r²SCAN run on YAu4Zn3 (space group R-3m) finished: interband part of Im ε(ω) at a photon energy of 0.5 eV = 46, interband part of Im ε(ω) at a photon energy of 0.75 eV = 48, interband part of Im ε(ω) at a photon energy of 1 eV = 45, interband part of Im ε(ω) at a photon energy of 1.25 eV = 40, interband part of Im ε(ω) at a photon energy of 1.5 eV = 27, interband part of Im ε(ω) at a photon energy of 2 eV = 13
r²SCAN run on LaPtPO (space group P4/nmm) finished: ΔEf = -2.10 eV per atom
r²SCAN run on Ca2IrCuAl4 (space group Amm2) finished: first-neighbor distance r(Cu–Al) = 2.50 angstrom, first-neighbor distance r(Ir–Al) = 2.53 angstrom, first-neighbor distance r(Ca–Ir) = 2.89 angstrom, first-neighbor distance r(Ca–Cu) = 2.90 angstrom
r²SCAN run on LiCaPuF8 (space group C2) finished: conduction-band effective mass = 42.00 mₑ